First-principles data

## rubidium palladium carbide Rb2PdC2 (space group P-3m1, #164), (11-20) face, terminated by Rb2PdC2 over Rb2PdC2
r²SCAN results
outer atoms move out from slab middle (Rb): 0.03 Å
outer atoms move out from slab middle (Pd): -0.23 Å
outer atoms move out from slab middle (C): -0.24 Å

## GaP3O9 (space group P21/c), (011) surface, ending in half a plane of Ga2O6 over P, from the bulk band edges
HSE results
electron affinity: 2.21 eV

## LiH (space group Fm-3m), Mg on Li's site
r²SCAN with HSE06 band edges results
remark: further charges may be stable
transition level above valence band (+1/0): 3.95 eV
transition level below conduction band (+1/0): 0.02 eV

## (010)-oriented H5As3O10 surface (space group P-1, #2), terminated by H over O and H, from the bulk band edges
HSE results
electron affinity: 3.02 eV

## mercury beryllium telluride HgBeTe2 (space group I-42d, #122), H interstitial, growth conditions most conducive to defect formation
r²SCAN+rVV10 with HSE06 band edges results
formation energy with Fermi level at valence band top (charge +1): 1.10 eV
formation energy with Fermi level at valence band top (charge 0): 2.48 eV
formation energy with Fermi level at valence band top (charge -1): 2.92 eV

## chromium telluride CrTe3 (space group P21/c, #14), (100) face, terminated by Te over 2 Te
r²SCAN+rVV10 results
outer atoms move out from slab middle (Te): 0.00 Å

## (010)-oriented Ni3Sn(PO4)4 surface (space group Pm, #6), terminated by 2 O over Ni2P2O4
r²SCAN results
work function: 7.85 eV

## (001)-oriented inverse trirutile Cr2TeO6 surface, terminated by half a layer of TeO2 over CrO2
r²SCAN+U results
moment within spheres of topmost atoms (Cr): 1.49 μB